Calculated properties

formula  symmetry  method  remark  K0 [GPa]
LaPdSi  P-6m2  PBEsol  -  98
MgSc2Ir  P4/mmm  PBEsol  -  72
rhombohedral Ga2In5N7  #160  PET-OMAD-S (machine-learned potential)  -  139
hexagonal AgCu3  #187  PET-MAD-S 1.6 (machine-learned potential)  -  123
Ru2CuAl9  P-3m1  HSE06  -  139
rhombohedral AuSr2P  #166  PBEsol+D3  doubtful: it relaxed to a cell whose proportions differ from the given one's by over 8%  28
Pb3Sn2HgTe6  C2/m  MACE-MPA-0 (machine-learned potential)  -  36
cubic Al2Sc6NO  #225  HSEsol  -  119